Computed values

| crystal | symmetry | system | theory | remark | result |
|---|---|---|---|---|---|
| AlB2-type VB₂ | P6/mmm | - | PBEsol + Boltzmann transport | the same calculation in r2SCAN missed its lab check | electrical resistivity due to phonon scattering at 673 K, current along a 23.6 micro-ohm cm; ρ_c(673 K), phonon-limited 18.1 micro-ohm cm; direction-averaged phonon-limited resistivity at 673 K 21.4 micro-ohm cm |
| pair of neutral Sr and Sb atoms in vacuum | - | zero of energy at infinitely separated atoms, lowest electronic state obtained | scalar-relativistic Hartree-Fock | not checked against measurements | interaction energy at a separation of 0.3 Å 11347.9 eV; interaction energy at a separation of 0.35 Å 7794.8 eV; interaction energy at a separation of 0.4 Å 5397.4 eV; interaction energy at a separation of 0.45 Å 3835.0 eV; interaction energy at a separation of 0.5 Å 2821.2 eV; interaction energy at a separation of 0.6 Å 1640.4 eV |
| alpha-AlF₃ | R3̄c | Moᵢ defect | HSE06 hybrid DFT | - | nearest-neighbour distance d_NN of Mo (neighbour: F), charge -2 1.98 Å; nearest-neighbour distance d_NN of Mo (neighbour: F), charge -3 2.08 Å |
| reaction SiCl₂CH₃* → CH₃* + SiCl₂* on Ni-terminated δ-Ni₂Si(100) (axes b < a < c) | - | - | harmonic transition-state theory on RPBE//rev-vdW-DF2 | - | log10 of the rate constant of the forward reaction in s⁻¹ at 200 °C 3.9; log10 of the rate constant of the forward reaction in s⁻¹ at 300 °C 5.4; log10 of the rate constant of the forward reaction in s⁻¹ at 400 °C 6.5; 300 °C reverse rate constant per site at unit coverages, log10(k/s⁻¹) 10.3 |
| substrate-free HfO₂ film with a thickness of 2 cation layers, cut parallel to the (010) plane of the polar Pca21 crystal | - | polar axis [001], F-substituted surfaces, 2 O per 26 Å² on each face exchanged for 2 F apiece | r2SCAN+rVV10 | not checked against measurements; the film left that phase as it relaxed, and what it became depends on the search | ECoN in cation layer 1 from the surface (mean of both sides) 6.9 |
| substrate-free Hf₀.₅Zr₀.₅O₂ film with a thickness of 6 cation layers, cut parallel to the (001) plane of the polar Pca21 crystal | - | polar axis c, Hf and Zr in alternate planes, with 2 × (OH⁻ added on the positive face and H⁺ added on the negative face) per 26 Å² cell, faces named by its polarization as cut | HSE06 on r2SCAN+rVV10 geometries | not checked against measurements; the film left that phase as it relaxed, and what it became depends on the search | slab energy in excess of the bulk crystal and free H₂O at 0 K, divided by the total area of both surfaces 0.210 J m⁻²; energy above the monoclinic bulk (space group P21/c), with H₂O referenced to the free molecule at 0 K 124.8 meV per cation |
| Yb-doped zinc-blende GaN (25% of cations replaced) | - | 0 GPa, Ga₃₆Yb₁₂N₄₈ quasirandom supercell, single configuration | r2SCAN+rVV10 | not checked against measurements | E − E_wz 69.3 meV per formula unit |
| a-HfO₂ on a-InGaZn₄O₇ | - | Zn atom (bonded to 4 O at 1.90 to 2.04 Å; 2.5 Å from the defect's centre; 2.0 Å into the amorphous InGaZn4O7 from the interface) at an O vacancy with added 2 H (charge +2; 0.1 Å into the amorphous InGaZn4O7 from the interface) in a stack | r2SCAN ΔSCF on HSE06 geometries | atoms' shifts narrowly missed their lab check; one small model of the interface; includes a wider rearrangement of the stack | ΔE_B(Zn 2p) relative to the same atom in the defect-free system 0.42 eV |
| MgO | - | (V_O–B_Mg) defect complex, charge +3, Cs symmetry, local vibrational mode: the highest of 4, mainly a stretch of O-B | PBEsol at r2SCAN's lattice | its lab check passed, but had no case like this | harmonic vibrational wavenumber 1164 cm^-1 |
| TiN | Fm3̄m | bound Cl–vacancy pair, with the vacancy on the Ti site,, Cl with 6 N and 4 Ti neighbors, incl. vacancy formation, μ_Cl from HCl with H₂ released, μ_Ti from pure Ti | PBEsol on rescaled r2SCAN geometries | not checked against measurements | heat of solution without zero-point correction 10.11 eV; ΔE_sol (with r2SCAN ZPE correction) 10.13 eV |
| an O vacancy near the interface of Al2O3 on 4H-SiC(0001) | - | 5.3 Å into the amorphous Al2O3 from interface 2, the C face, (000-1), of 4H-SiC against Al2O3, at a site bonded to 3 Al | r2SCAN meta-GGA | one site in one model; not converged with the cell's size; a lower structure may be missing; the same calculation in HSE06 missed its lab check | effective U for charge state +1 -0.77 eV |
| amorphous In-Ga-Zn oxide (In:Ga:Zn = 1:1:4) | - | O atom (bonded to 1 Ga and 2 Zn at 1.82 to 1.89 Å), defect-free, quenched sample 4 | r2SCAN meta-GGA | such values missed their lab check; a learned potential made the glass | ¹⁷O C_Q 4.36 MHz; quadrupole asymmetry parameter η 0.26 |